Simulation summary

r2SCAN gives barium zinc arsenide (Ba$_2$ZnAs$_2$) (Ibam, No. 72) (temperature: 300, doping: 20) an electron m*$_{cond}$ at n = 10²⁰ cm⁻³ and 300 K of 0.67 m_0, a complexity factor (n-type, 10²⁰ carriers/cm³, 300 K) of 1.3, an n-type PF_max (300 K, τ = 10 fs) of 4.5 μW/(cm K²), a maximum n-type power factor along the best axis at 300 K (τ = 10 fs) of 13.9 μW/(cm K²), a ratio of the maximum n-type power factor along the best axis to the worst-axis power factor at the same carrier concentration and 300 K of 6.5 and a p-type conductivity mass at 300 K and a doping level of 10²⁰ cm⁻³ of 0.58 m_0.